crystal  symmetry  theory  net moment [μB/atom]
LiMnCl3  R-3  WC  1.00
NiGaSn2O6  R3  DFT-LDA  0.14